DFT results

When Ti(N(CH3)2)2Cl adsorbed on Si/Ti-terminated Ti5Si3(0001) is calculated with rev-vdW-DF2 (remark: this method missed its lab check; the program warned about an electronic state), the formation energy E_f with respect to solid titanium and gaseous CH4, NH3, HCl and H2 is -1.92 eV.
When the band of the O-C stretch of CH3 bonded to O (mixed with the Hf-O stretch of O bonded to C and Hf; the higher in wavenumber of 2 such; one mode per cell) at the reacting site after the step O-Hf(OMe)3* + H2S → O-Hf(OMe)2(SH)* + MeOH (earlier: Hf(OMe)4 monomer binds at O-H and loses OMe as MeOH) on Q³ α-cristobalite SiO2(101) surface (4.9 SiOH nm⁻²) (slab model with a cell area of 1.6 nm²) is calculated with GGA-PBEsol (remark: not checked against measurements; the product may have lower forms), the infrared intensity per cell for polarization perpendicular to the surface is 110 km/mol.
We ran HSE06 ΔSCF on r²SCAN geometries on an In atom (with a share of the trapped electrons; neighbours O at 2.16, 2.18, 2.23 and 2.28 Å; nearest metal Ga at 2.86 Å; 2.08 Å from the defect) at an O vacancy holding one H (charge -1; as H on metal; the missing O was bonded to 2 In, 1 Ga and 1 Zn; nearest metals Ga at 1.8 Å, In at 2.1 Å, In at 2.2 Å, Zn at 2.2 Å and In at 3.5 Å) in In-Ga-Zn oxide (amorphous, 5:1:3 metal atomic ratio) (remark: not checked against measurements; a learned potential made the glass; it may ionize in a larger cell; metals trap two of the electrons, and in HSE06 such forms are almost never as stable as charge +1; without the cell's charged background, about 0.2 eV higher per unit of positive charge) and found that its ΔEB(In 3d) with respect to the pristine-film In average is -0.64 eV.
When the etch step (*Ge)2GeF2 + F(g) → (*Ge)GeF3 + *Ge• (F• breaking the Ge-Ge back bond; once the site has reacted with 1 F2) on Ge(111) with one F bonded to every outermost Ge atom (in-plane supercell area: 1.25 nm2) is calculated with RPBE//r²SCAN+rVV10 (remark: not checked against measurements; an adsorbed atom starts beneath the surface; its electronic state is in doubt), the reaction energy from the separated reactants to the product is -3.10 eV.